## tetragonal Mg2BaSi2 in I4/mmm, #139
r2SCAN meta-GGA results
remark: doubtful
resistivity from phonons at 300 K (in the basal plane): 60.38 μΩ cm
resistivity from phonons at 300 K (along c): 83.32 μΩ cm
electron-phonon coupling constant λ: 0.220
electrons' mean free path at 300 K: 10.17 nm

## rhombohedral HgCd4S3Te2 in R3m, #160, +2.25% shear strain between [11-20] and [1-100]
HSE06 hybrid DFT results
calculated band gap: 0.29 eV

## orthorhombic Be3HgTe4 in Amm2, #38
LDA+SOC results
remark: without LO-TO splitting
highest zone-center phonon: 487 cm-1

## tetragonal Pd2NiTi in P4/mmm, #123
DFT (PBEsol) results
remark: without LO-TO splitting
highest zone-center phonon: 234 cm-1

## orthorhombic SnSrO3 in Cmcm, #63
SevenNet-0 (machine-learned potential) results
formation energy: -2.21 eV/atom

## monoclinic Pb2Si3Ge3 in Cm, #8
r2SCAN meta-GGA results
density: 5.803 g/cm³
mean distance to the nearest neighbour: 2.475 Å
lattice constant a: 13.83 Å
lattice constant b: 4.159 Å
lattice constant c: 7.227 Å
β of the conventional cell: 99.39 °

## orthorhombic Rh4Ti2SiGe in Cmmm, #65, +0.75% biaxial strain in the (001) plane
DFT (PBEsol) results
volume: 13.8 Å³/atom

## Li3PSe4 in P-43m
SevenNet-0 (machine-learned potential) results
shear modulus (Hill average): 3.32 GPa
Young's modulus (Hill average): 8.67 GPa
elastic constant C11: 15.56 GPa
elastic constant C12: 3.46 GPa
elastic constant C44: 2.17 GPa
Poisson's ratio (Hill average): 0.307

## cubic InAuTi in F-43m, #216
DFT-LDA results
electron effective mass: 0.57 m_e

## Rb2YScS4 in P2/m
DFT-LDA results
volume: 24.2 Å³/atom

## orthorhombic PdRb2F3Cl in Amm2, #38
DFT (PBEsol) results
formation energy: -1.98 eV/atom

## rhombohedral AuAg3Se2 in R32, #155, +2% uniaxial strain along [11-20]
optB86b-vdW results
density of states within about 0.2 eV of the Fermi level: 0.067 states/eV per atom

## B33 NiZr in Cmcm, #63
DFT (PBEsol) results
bulk modulus: 150 GPa

## BaSrZnF6 in Imm2
evGW0@r2SCAN results
calculated smallest direct gap: 8.857 eV

## Bi2In2S5O in P1
r2SCAN+D3(BJ) results
remark: doubtful: it includes the strain energy of another functional's geometry
energy of mixing from BiInO3 and BiInS3 in the R-3 structure: 39.51 meV/atom

## Sn2GeSi in R3m, -1.5% biaxial strain in the (0001) plane
r2SCANh results
calculated band gap: 0.68 eV